{"formula": "CoSn₂", "sg": "No. 140", "xc": "PET-OMat-S (machine-learned potential)", "formation energy from the elements [eV/atom]": -0.07}
{"formula": "Bi₂Hf₃P₂Ta", "sg": "No. 156", "xc": "PET-OMAD-S (machine-learned potential)", "formation energy from the elements [eV/atom]": -0.72}
{"formula": "AgCaGaZn", "sg": "No. 216", "xc": "MS0", "formation energy from the elements [eV/atom]": -0.18}
{"formula": "InLiSSe", "sg": "No. 24", "xc": "vdW-DF3-opt2", "formation energy from the elements [eV/atom]": -0.96}
{"formula": "AlGaS₄Sr", "sg": "No. 23", "xc": "GGA-PBEsol", "formation energy from the elements [eV/atom]": -1.33}
{"formula": "HgSe₂Sn", "sg": "No. 123", "xc": "SevenNet-l3i5 (machine-learned potential)", "formation energy from the elements [eV/atom]": -0.26}
{"formula": "In₂Pt₃Ti", "sg": "No. 123", "xc": "HSE", "remark": "doubtful: it includes the strain energy of another functional's geometry", "formation energy from the elements [eV/atom]": -0.78}
{"formula": "In2ZnSnN4", "sg": "Pm", "xc": "WC", "remark": "doubtful: it includes the strain energy of another functional's geometry", "formation energy from the elements [eV/atom]": -0.01}